Simulation summary

compound & space group & functional & modulus of rigidity (Hill average) [GPa] & E$_{VRH}$ [GPa] & second-order elastic constant C$_{11}$ [GPa] & second-order elastic constant C$_{12}$ [GPa] & second-order elastic constant C$_{13}$ [GPa] & second-order elastic constant C$_{33}$ [GPa] \\
\hline
LiYS$_2$ & No. 166 & PET-MAD-S 1.6 (machine-learned potential) & 31.97 & 79.17 & 119.3 & 29.55 & 22.33 & 77.73 \\